DFT results

crystal  system  method  result
gaseous PH(SiH3)  name: hydrido(silyl)phosphorus  ωB97X-D3(BJ)  P-H distance (center to ligand) 1.421 Å; P-Si distance 2.240 Å; H-P-Si angle 92 degrees
gaseous PH(NMe2)  name: (dimethylamido)hydridophosphorus  ωB97X-D3(BJ)  P-H distance (center to ligand) 1.419 Å; P-N distance 1.688 Å; H-P-N angle 96 degrees
gaseous PH2(iPr)  -  PBE0-D3(BJ)  P-H distance (centre to ligand) 1.421 Å; P-C distance (centre to ligand) 1.862 Å; intrinsic atomic orbital charge on the central P 0.15 e; Bader charge on the central P 1.45 e
gaseous PH(NH2)⁺  singlet, cation of: amidohydridophosphorus  ωB97X-D3(BJ)  P-H distance (center to ligand) 1.420 Å; P-N distance 1.597 Å; H-P-N angle 96 degrees